Simulation summary

Compound & Space group & Functional & E$_{form}$ [eV/atom] \\
\hline
trigonal Ba$_{2}$AlSn$_{2}$F$_{11}$ & #145 & r2SCAN & -3.44 \\
monoclinic Mg$_{2}$SnTa$_{2}$O$_{8}$ & #15 & r2SCAN & -2.76 \\
orthorhombic Ti$_{3}$IrCu$_{2}$ & #65 & r2SCAN & -0.40 \\
triclinic C$_{22}$H$_{18}$ & #2 & r²SCAN+rVV10 & 0.06 \\